Simulation summary

LDA run on rock-salt HfN (Fm-3m) finished: energy of formation = -2.2 eV per atom [measured: formation enthalpy -88.2 kcal/mol (B1, 298 K)]
RPBE run on PbSnCdS3 (I4mm) (remark: doubtful: it includes the strain energy of another functional's geometry) finished: energy of formation = -0.5 eV per atom
LDA run on Ga6P5As (Pmm2) finished: energy of formation = -0.4 eV per atom
PBEsol run on tetragonal TiNbN2 (I41/amd, No. 141) finished: energy of formation = -1.8 eV per atom
PBEsol run on orthorhombic FePtPdNi (Pmmm, No. 47) finished: energy of formation = -0.1 eV per atom
MACE-MPA-0 (machine-learned potential) run on Ti2ZrMoGe4 (C2/m) finished: energy of formation = -0.3 eV per atom
WC run on LiAlSe2 (Pna21) (remark: doubtful: it includes the strain energy of another functional's geometry) finished: energy of formation = -1.1 eV per atom
PBEsol run on Pb2SnCd2S5 (R3m) finished: energy of formation = -0.5 eV per atom
PBE+D3(BJ) run on W2Se3Te (Pmc21) finished: energy of formation = -0.4 eV per atom
PBE+U run on orthorhombic CsMnSnO4 (Pna21, No. 33) finished: energy of formation = -1.9 eV per atom
MACE-MPA-0 (machine-learned potential) run on orthorhombic ScPb2TaO6 (Amm2, No. 38) finished: energy of formation = -2.5 eV per atom
PBEsol run on orthorhombic CdZnSnO4 (Imma, No. 74) finished: energy of formation = -1.4 eV per atom
PBE+U run on trigonal BaGe2V2O8 (P-3m1, No. 164) finished: energy of formation = -2.4 eV per atom
PBEsol run on Au2PdIn (P4/mmm) finished: energy of formation = -0.3 eV per atom
AM05 run on monoclinic ordered Ge0.5Si2.5N4 (Pm, No. 6) (remark: doubtful: it includes the strain energy of another functional's geometry) finished: energy of formation = -1.1 eV per atom
SevenNet-0 (machine-learned potential) run on rhombohedral Hf2ZrNbO8 (R3m, No. 160) finished: energy of formation = -3.2 eV per atom
r²SCAN run on cubic MnSe2 (Pa-3, No. 205) (remark: doubtful) finished: energy of formation = -0.6 eV per atom
PBEsol run on hexagonal AgSn4 (P-6m2, No. 187) finished: energy of formation = 0.0 eV per atom
r²SCAN run on hexagonal Ag4In (P-6m2, No. 187) (remark: doubtful: it includes the strain energy of another functional's geometry) finished: energy of formation = 0.0 eV per atom
PBEsol run on Y3Sc4N7 (R-3m), R-3m order with 14% unlike pairs finished: energy of formation = -1.9 eV per atom
PET-OMat-S (machine-learned potential) run on MnSi2 (I4/mcm) finished: energy of formation = -0.2 eV per atom
PBEsol run on trigonal ordered CdSe0.5Te0.5 (P3m1, No. 156) finished: energy of formation = -0.4 eV per atom
PBE run on tetragonal Cu2AsF (P-4m2, No. 115) finished: energy of formation = -0.4 eV per atom
LDA run on trigonal ordered W0.5Mo0.5S0.5Te1.5 (P3m1, No. 156) (remark: doubtful: it includes the strain energy of another functional's geometry) finished: energy of formation = -0.3 eV per atom